DFT results

compound, system, method, remark, interatomic distance from the attacked Hf center to the leaving-group O [Å], distance of the molecule's nitrogen atom from the attacked hafnium atom [Å], distance between the N of the molecule and the transferred H [Å], distance between the leaving-group oxygen and the transferring hydrogen [Å]
glassy Hf₂Si₂O₅N₂, "reaction Hf-O + NH3 → Hf-NH2 + H-O of one molecule with one Hf-O bond, at one 1.89 Å bond picked as typical, with the attacked Hf bonded to 3 O and 2 N, and the leaving O to 1 Si and 1 Hf at an angle of 157° to the bond, in the product", r2SCAN+rVV10, a learned potential made the glass; the attacked bond doesn't fully break, 2.04, 2.10, 3.48, 1.03